| crystal | system | method | remark | shortest bond from adsorbate Si to surface Ir [Å] | shortest bond from adsorbate N to surface Ir [Å] | shortest bond from adsorbate H to surface Ir [Å] | largest change in Si-H bond length on adsorption [Å] | largest change in Si-N bond length on adsorption [Å] | largest change in C-N bond length on adsorption [Å] |
|---|---|---|---|---|---|---|---|---|---|
| DMAS on bare IrO₂(110) | undissociated, 0.83 molecules/nm² | r²SCAN+rVV10 | partly dissociated, with a bond stretched by over 18%; the thin slab distorts; at best metastable, as a reacted form is lower in r2SCAN+rVV10 | 2.46 | 2.14 | 1.61 | 0.297 | 0.127 | 0.045 |